Crystal  Space group  Functional  Result
V2SiO4  Fd-3m  HSE06  calculated minimum direct band gap 3.08 eV
Y3Ag3Bi4  #220  HSE06  calculated minimum direct band gap 1.07 eV; calculated Eg^SOC 0.62 eV; calculated min. direct gap (incl. SOC) 0.77 eV